ωB97M-V//ωB97X-D3(BJ) predicts that the gas-phase dissociative ionization e⁻ + SiF4(py) → SiF4⁺ + pyridine + 2 e⁻ (py: pyridine) (remark: not checked against measurements) has a thermochemical threshold at 0 K of 15.52 eV.
B2GP-PLYP-D3(BJ)//ωB97X-D3(BJ) gives the AsO⁻ + F dissociation channel of electron attachment to an isolated AsOF molecule (remark: not checked against measurements) a thermochemical threshold at 0 K of 3.54 eV.
B2GP-PLYP-D3(BJ)//ωB97X-D3(BJ) gives the reaction ZrF4(NH3)(g) + e⁻ → ZrF4⁻(g) + NH3⁺(g) + e⁻ (remark: not checked against measurements) a thermochemical threshold at 0 K of 10.49 eV.
PBE0-D3(BJ)//ωB97X-D3(BJ) gives the gas-phase dissociative ionization e⁻ + ScCl2(SH) → ScCl(SH)⁺ + Cl + 2 e⁻ (remark: not checked against measurements) a thermochemical threshold at 0 K of 12.00 eV.
r²SCAN-D4//ωB97X-D3(BJ) predicts that the gas-phase ion-pair formation e⁻ + SnH2Me → SnHMe⁺ (rearranged) + H⁻ + e⁻ (remark: not checked against measurements) has a thermochemical threshold at 0 K of 8.65 eV.
CCSD(T)//ωB97X-D3(BJ) predicts that the gas-phase dissociative ionization e⁻ + AlH2Me → AlHMe⁺ + H + 2 e⁻ (remark: not checked against measurements) has a thermochemical threshold at 0 K of 10.21 eV.
CCSD(T)//ωB97X-D3(BJ) predicts that the gas-phase electron-impact dissociative ionization e + NH2I → NHI⁺ + H + 2e (remark: not checked against measurements; a ground state's spin is unsure) has a thermochemical threshold at 0 K of 13.57 eV.
CCSD(T)//ωB97X-D3(BJ) predicts that the dissociative (e,2e) reaction of gas-phase ReH4 leading to neutral ReH3 and the H⁺ ion (remark: not checked against measurements; a ground state's spin is unsure) has a thermochemical threshold at 0 K of 16.33 eV.
r²SCAN-D4//ωB97X-D3(BJ) predicts that the reaction B(SiCl3)Cl2(g) + e⁻ → BCl2⁺(g) + SiCl3(g) + 2e⁻ (remark: not checked against measurements) has a thermochemical threshold at 0 K of 10.88 eV.
ωB97M-V//ωB97X-D3(BJ) gives the dissociative (e,2e) reaction of gas-phase AlF2I leading to neutral AlF2 and the I⁺ ion (remark: not checked against measurements) a thermochemical threshold at 0 K of 13.78 eV.
PBE0-D3(BJ)//ωB97X-D3(BJ) gives the gas-phase dissociative ionization e⁻ + InH2(iPr) → InH(iPr) + H⁺ + 2 e⁻ (remark: not checked against measurements) a thermochemical threshold at 0 K of 16.46 eV.
PBE0-D3(BJ)//ωB97X-D3(BJ) gives the CI2⁻ + Br dissociation channel of electron attachment to an isolated CBrI2 molecule (remark: not checked against measurements) a thermochemical threshold at 0 K of 0.35 eV.
r²SCAN-D4//ωB97X-D3(BJ) predicts that the gas-phase ion-pair formation e⁻ + C2F3Br → C2F3⁺ + Br⁻ + e⁻ (parent molecule: bromotrifluoroethylene) (remark: not checked against measurements; a ground state's spin is unsure) has a thermochemical threshold at 0 K of 9.79 eV.